Computed values

With r2SCAN, we obtain for monoclinic CO₂ in C2/c a conduction-band effective mass of 0.70 m_e.
Calculations on In3Al2NSb4 in C2 with HSE06 yield an E_onset (α = 10 μm⁻¹) of 1.539 eV, a reflectance at 589 nm of 38.78 %, an optical constant n at 589 nm of 3.901, an optical constant k at λ = 589 nm of 1.211, an optical constant n at 193 nm of 1.158 and an optical constant k at λ = 193 nm of 2.383.